| compound | space group | theory | remark | mixing enthalpy with respect to R3̄c CaAl₂B₂O₇ and R3̄c CaGa₂B₂O₇ [meV per atom] |
|---|---|---|---|---|
| ordered CaAl₀.₅Ga₁.₅B₂O₇ | R3, no. 146 | WC | doubtful: it includes the strain energy of another functional's geometry | -0.339 |